We ran LAK + Landauer transport on interstitial C at the Σ3 (111)[1-10] symmetric tilt grain boundary in CsCl-type RuAl (6.49 solute atoms per nm²) (remark: the same calculation in r2SCAN missed its lab check on pure metals' clean boundaries; the solute hardly binds there; the solute's site lies off the boundary plane; the solute changed the boundary's structure; may not be converged) and found that its solute-induced increase in specific grain boundary resistance is 0.65 fΩ m², its area-normalized resistance is 2.17 fΩ m², its mean electron reflectivity is 75.1 % and its G/A (Landauer) is 0.3454 ×10¹⁵ S/m².